Computed values

the gas-phase reaction ZrCl4(NCMe) → ZrCl4 + MeCN (NCMe: acetonitrile) was studied in a collision-limit estimate on PBE0-D3(BJ) (remark: not checked against measurements), where its maximum possible log10 k∞ at 200 °C, k∞ in s⁻¹ equals 9.7, its maximum possible log10 k∞ at 300 °C, k∞ in s⁻¹ equals 11.0 and its maximum possible log10 k∞ at 400 °C, k∞ in s⁻¹ equals 11.9.

Within a collision-limit estimate on ωB97M-V//PBE0-D3(BJ), the gas-phase reaction SnH3Me → SnH3 + Me (remark: not checked against measurements) is found to have a maximum possible log10 k∞ at 200 °C, k∞ in s⁻¹ of -13.9, a maximum possible log10 k∞ at 300 °C, k∞ in s⁻¹ of -8.3 and a maximum possible log10 k∞ at 400 °C, k∞ in s⁻¹ of -4.5.

Within a collision-limit estimate on CCSD(T)//PBE0-D3(BJ), the gas-phase reaction ZrF3Cl → ZrF2Cl + F (remark: not checked against measurements) is found to have a maximum possible log10 k∞ at 200 °C, k∞ in s⁻¹ of -53.3, a maximum possible log10 k∞ at 300 °C, k∞ in s⁻¹ of -41.0 and a maximum possible log10 k∞ at 400 °C, k∞ in s⁻¹ of -32.4.

the gas-phase reaction GaCl2(hfac) → GaCl2 + hfac (hfac: hexafluoroacetylacetonato) was studied in a collision-limit estimate on CCSD(T)//PBE0-D3(BJ) (remark: not checked against measurements), where its maximum possible log10 k∞ at 200 °C, k∞ in s⁻¹ equals -27.0, its maximum possible log10 k∞ at 300 °C, k∞ in s⁻¹ equals -18.6 and its maximum possible log10 k∞ at 400 °C, k∞ in s⁻¹ equals -12.7.

the gas-phase reaction Mo(OH)5 → Mo(OH)4 + OH was studied in a collision-limit estimate on r2SCAN-D4//PBE0-D3(BJ) (remark: not checked against measurements), where its maximum possible log10 k∞ at 200 °C, k∞ in s⁻¹ equals -22.1, its maximum possible log10 k∞ at 300 °C, k∞ in s⁻¹ equals -15.0 and its maximum possible log10 k∞ at 400 °C, k∞ in s⁻¹ equals -10.0.

the gas-phase reaction Si(allyl)Me3 → SiMe3 + allyl was studied in a collision-limit estimate on CCSD(T)//PBE0-D3(BJ) (remark: not checked against measurements; the program warned about an electronic state), where its maximum possible log10 k∞ at 200 °C, k∞ in s⁻¹ equals -16.8, its maximum possible log10 k∞ at 300 °C, k∞ in s⁻¹ equals -10.6 and its maximum possible log10 k∞ at 400 °C, k∞ in s⁻¹ equals -6.2.

Within a collision-limit estimate on CCSD(T)//PBE0-D3(BJ), the gas-phase reaction GaCl2(StBu) → GaCl2 + StBu (remark: not checked against measurements) is found to have a maximum possible log10 k∞ at 200 °C, k∞ in s⁻¹ of -17.0, a maximum possible log10 k∞ at 300 °C, k∞ in s⁻¹ of -10.6 and a maximum possible log10 k∞ at 400 °C, k∞ in s⁻¹ of -6.1.

Within a collision-limit estimate on r2SCAN-D4//PBE0-D3(BJ), the gas-phase reaction AuMe3(C2Me2) → AuMe3 + butyne (C2Me2: 2-butyne, butyne: 2-butyne) (remark: not checked against measurements) is found to have a maximum possible log10 k∞ at 200 °C, k∞ in s⁻¹ of 8.7, a maximum possible log10 k∞ at 300 °C, k∞ in s⁻¹ of 10.3 and a maximum possible log10 k∞ at 400 °C, k∞ in s⁻¹ of 11.4.

Within a collision-limit estimate on ωB97M(2)//PBE0-D3(BJ), the gas-phase reaction Hf(GeH3)(NMe2)3 → Hf(NMe2)3 + GeH3 (remark: not checked against measurements) is found to have a maximum possible log10 k∞ at 200 °C, k∞ in s⁻¹ of -15.5, a maximum possible log10 k∞ at 300 °C, k∞ in s⁻¹ of -9.5 and a maximum possible log10 k∞ at 400 °C, k∞ in s⁻¹ of -5.4.

the gas-phase reaction Cu(hfac)2(NMe3) → Cu(hfac)2 + NMe3 (hfac: hexafluoroacetylacetonato) was studied in a collision-limit estimate on PBE0-D3(BJ) (remark: not checked against measurements), where its maximum possible log10 k∞ at 200 °C, k∞ in s⁻¹ equals 10.4, its maximum possible log10 k∞ at 300 °C, k∞ in s⁻¹ equals 11.8 and its maximum possible log10 k∞ at 400 °C, k∞ in s⁻¹ equals 12.8.

Within a collision-limit estimate on ωB97M(2)//PBE0-D3(BJ), the gas-phase reaction Se(SMe)2 → Se(SMe) + SMe (remark: not checked against measurements) is found to have a maximum possible log10 k∞ at 200 °C, k∞ in s⁻¹ of -4.4, a maximum possible log10 k∞ at 300 °C, k∞ in s⁻¹ of -0.3 and a maximum possible log10 k∞ at 400 °C, k∞ in s⁻¹ of 2.5.

the gas-phase reaction Zn(NH2)2 → Zn(NH2) + NH2 was studied in a collision-limit estimate on ωB97M(2)//PBE0-D3(BJ) (remark: not checked against measurements), where its maximum possible log10 k∞ at 200 °C, k∞ in s⁻¹ equals -22.1, its maximum possible log10 k∞ at 300 °C, k∞ in s⁻¹ equals -15.2 and its maximum possible log10 k∞ at 400 °C, k∞ in s⁻¹ equals -10.3.